First-principles data

PET-MAD-S 1.6 (machine-learned potential) gives Ga2AlP3 in No. 119 (+2% (110) biaxial strain) a strain-induced change in total energy of 6.404 meV atom⁻¹ and an average in-plane normal stress (+ tensile, − compressive) of 2.418 GPa.